Simulation summary

| Formula | System | Theory | Remark | Result |
|---|---|---|---|---|
| Al2O3 (amorphous, 7.2 surface F per nm²) | surface Al atom (bonded to F and 4 O, and to As of the adsorbate; 1.8 Å below the adsorbate-free surface's top heavy atom) beside intact adsorbed AsH3, adsorbate coverage of 0.90 per nm² | r²SCAN ΔSCF on r²SCAN+rVV10 geometries | its lab check passed, but had no case like this; one small patch, and a learned potential made the glass; the surface is metastable, as it has a lower form; its calibration, in a metal, may not carry over | BE(Al 2p3/2) relative to E_vac of the surface prior to adsorption (single-line experimental calibration) 81.73 eV |
| pristine Al(111) | surface Al atom (bonded to 9 Al, and to F of the adsorbate; 0.2 Å above the adsorbate-free surface's top heavy atom) beside intact adsorbed WF6, adsorbate coverage of 0.91 per nm² | r²SCAN ΔSCF on r²SCAN+rVV10 geometries | its lab check passed, but had no case like this; partly dissociated, with a bond stretched by over 18%; at best metastable, as a reacted form is lower | BE(Al 2p3/2) relative to the Fermi edge with single-line experimental calibration 73.17 eV; Al 2p3/2 chemical shift referenced to the substrate's own Al 2p3/2 line 0.52 eV; initial-state contribution to the Al 2p3/2 core-level shift relative to the substrate peak 0.38 eV; final-state contribution to the Al 2p3/2 core-level shift relative to the substrate peak 0.14 eV |